Crystal & Case & Functional & Remark & Li magnetic moment (Hirshfeld) [μB] & net spin magnetization [μB] \\
\hline
one Li atom on a free-standing 1H-MoSe$_2$ monolayer with an Se tetravacancy, two adjacent sites vacant in both the top and bottom faces & at the top of the penetration barrier & r2SCAN+rVV10 & the spin state depends on the k-mesh & 0.13 & 3 \\